DFT results

MgCdZn$_{2}$S$_{4}$ in #121 by the study of doping limits (r2SCAN, against HSE06's band edges) → n-type Fermi-level limit below E$_{C}$ -0.08 eV, E$_{pin}$(p-type) − E$_{VBM}$ 0.08 eV
ScSF in Cmcm by the study of doping limits (r2SCAN, against HSE06's band edges) → n-type Fermi-level limit below E$_{C}$ -0.05 eV, E$_{pin}$(p-type) − E$_{VBM}$ 0.98 eV
Cu$_{2}$CdGeTeSe$_{3}$ in #8 by the study of doping limits (r2SCAN+rVV10, against HSE06's band edges) → n-type Fermi-level limit below E$_{C}$ 0.22 eV, E$_{pin}$(p-type) − E$_{VBM}$ -0.02 eV
cubic Rb$_{2}$Te by the study of doping limits (r2SCAN, against HSE06's band edges) → n-type Fermi-level limit below E$_{C}$ -0.83 eV, E$_{pin}$(p-type) − E$_{VBM}$ 0.57 eV
Ag$_{4}$(SO$_{4}$)Te in #198 by the study of doping limits (r2SCAN, against HSE06's band edges) → n-type Fermi-level limit below E$_{C}$ -0.19 eV, E$_{pin}$(p-type) − E$_{VBM}$ 0.53 eV, lower of the two doping limits, each measured into the gap from its band edge -0.19 eV
BaLa$_{2}$ZnS$_{5}$ in #140 by the study of doping limits (r2SCAN, against HSE06's band edges) → n-type Fermi-level limit below E$_{C}$ -0.064 eV, E$_{pin}$(p-type) − E$_{VBM}$ 0.42 eV
ZnBeO$_{2}$ in #122 by the study of doping limits (r2SCAN, against HSE06's band edges) → n-type Fermi-level limit below E$_{C}$ 0.04 eV, E$_{pin}$(p-type) − E$_{VBM}$ 0.48 eV, lower of the two doping limits, each measured into the gap from its band edge 0.04 eV
Sr7W4O19 in C2/m by the study of doping limits (r2SCAN, against HSE06's band edges) → n-type Fermi-level limit below E$_{C}$ 0.05 eV, E$_{pin}$(p-type) − E$_{VBM}$ 1.70 eV
ZnAl$_{2}$O$_{4}$ spinel in #227 by the study of doping limits (r2SCAN, against HSE06's band edges) → n-type Fermi-level limit below E$_{C}$ 0.64 eV, E$_{pin}$(p-type) − E$_{VBM}$ 1.84 eV
CdSbP in C2 by the study of doping limits (r2SCAN+rVV10, against HSE06's band edges) → n-type Fermi-level limit below E$_{C}$ -0.39 eV, E$_{pin}$(p-type) − E$_{VBM}$ 0.01 eV, larger of the n-type and p-type doping limits 0.01 eV
rhombohedral Al$_{4}$C$_{3}$ by the study of doping limits (r2SCAN+rVV10, against HSE06's band edges) → n-type Fermi-level limit below E$_{C}$ -0.18 eV, E$_{pin}$(p-type) − E$_{VBM}$ 0.08 eV, larger of the n-type and p-type doping limits 0.08 eV
wurtz-stannite Cu$_{2}$CdSiSe$_{4}$ by the study of doping limits (r2SCAN+rVV10, against HSE06's band edges) → n-type Fermi-level limit below E$_{C}$ 0.793 eV, E$_{pin}$(p-type) − E$_{VBM}$ 0.05 eV
PbSb$_{4}$Te$_{7}$ in #164 by the study of doping limits (r2SCAN+rVV10, against HSE06's band edges) → n-type Fermi-level limit below E$_{C}$ 0.38 eV, E$_{pin}$(p-type) − E$_{VBM}$ -0.12 eV
AlSiTe in #166 by the study of doping limits (r2SCAN+rVV10, against HSE06's band edges) → n-type Fermi-level limit below E$_{C}$ 0.39 eV, E$_{pin}$(p-type) − E$_{VBM}$ -0.63 eV
HfSe$_{2}$IBr in #5 by the study of doping limits (r2SCAN+rVV10, against HSE06's band edges) → n-type Fermi-level limit below E$_{C}$ 0.33 eV
AgCuGa2O4 in P-6m2 by the study of doping limits (r2SCAN, against HSE06's band edges) → n-type Fermi-level limit below E$_{C}$ 0.219 eV, E$_{pin}$(p-type) − E$_{VBM}$ -0.79 eV